At the DFT (r2SCAN) level, tetragonal Hf2TiGa in #123 shows a magnitude of the Ti spin magnetic moment with spin-orbit coupling of 0.75 μB.
At the DFT (r2SCAN) level, orthorhombic CaBePu2N4 in #63 shows a heat of formation of -1.4 eV/atom.